Computed values

formula, space group, theory, volume [A^3/atom]
MgHg4S5, P3m1, r2SCAN+rVV10, 25
barium orthoborate, "R-3c, No. 167", DFT-r2SCAN, 16